Calculated properties

[GGA-PBE] TlGaSTe (space group Pm, monoclinic): effective mass of electrons = 0.22 m0
[r2SCAN+rVV10] HfGeTi2O8 (space group Pmm2, orthorhombic), -2% equibiaxial strain in (001) (remark: doubtful): effective mass of electrons = 4.08 m0
[GGA-PBEsol] ordered Ga0.5Al0.5P0.375As0.625 (space group Pm, monoclinic), +1.6% [010] uniaxial strain: effective mass of electrons = 0.15 m0
[GGA-PBEsol] ordered Sn0.5Ge0.5O2 (space group P321, trigonal), pressurized to 2 GPa: effective mass of electrons = 0.39 m0
[PW91] HfSiC2 (space group P63mc, hexagonal): effective mass of electrons = 0.33 m0
[PBE+D3(BJ)] ordered MoS0.25Se1.25Te0.5 (space group Pm, monoclinic) (remark: doubtful): effective mass of electrons = 0.55 m0
[GGA-PBEsol] yttrium niobate (space group P-4m2, tetragonal), pressurized to 4 GPa (remark: doubtful): effective mass of electrons = 0.61 m0
[GGA-PBEsol] RbAg3O2 (space group P-3m1, trigonal): effective mass of electrons = 1.64 m0
[GGA-PBEsol] titanium orthosilicate (space group P63, hexagonal), fixed GeSiO4 cell (remark: doubtful): effective mass of electrons = 3.94 m0
[GGA-PBEsol] SrCaTi2O6 (space group I-42m), -4.5% biaxial strain in the (001) plane, other dimensions held (remark: doubtful): effective mass of electrons = 0.89 m0
[GGA-PBEsol] copper aluminum diselenide (space group R-3m, rhombohedral): effective mass of electrons = 0.34 m0
[GGA-PBE] ordered Sn0.75Si0.25O2 (space group P2, monoclinic), +1% [100] uniaxial strain: effective mass of electrons = 0.20 m0
[PBE+SOC] silicon disulfide, nanosheet: effective mass of electrons = 0.28 m0
[r2SCAN meta-GGA] ordered Sn0.25Si0.75O2 (space group Fmm2, orthorhombic): effective mass of electrons = 0.86 m0
[PBE+D3(BJ)] ordered AgCl0.5I0.5 (space group P4mm, tetragonal): effective mass of electrons = 0.21 m0
[r2SCAN meta-GGA] MgCd3S4 (space group Pm): effective mass of electrons = 0.20 m0
[GGA-PBE] KBiTi2O6 (space group Amm2): effective mass of electrons = 1.38 m0
[GGA-PBE] indium(I) bromide, nanosheet: effective mass of electrons = 0.29 m0
[PBE+D3] Ga8Te3Se3S2 (space group Pm), +6.75% shear strain between [100] and [010]: effective mass of electrons = 0.13 m0
[DFT-LDA] BaPbZr2O6 (space group Cmmm, orthorhombic): effective mass of electrons = 0.58 m0
[GGA-PBE] alpha-alumina, -3.6% biaxial strain in (0001), no Poisson relaxation: effective mass of electrons = 0.41 m0
[GGA-PBEsol] Li7SbO6 (space group R3, rhombohedral): effective mass of electrons = 0.65 m0
[mBJ] Cs3Ca2Cl7 (space group I4/mmm, tetragonal), fixed Rb3Ca2Cl7 cell: effective mass of electrons = 0.90 m0
[r2SCAN+D3(BJ)] ordered W0.5Mo0.5SSe (space group Cm, monoclinic), +1.5% biaxial strain in (100), no Poisson relaxation (remark: doubtful): effective mass of electrons = 0.60 m0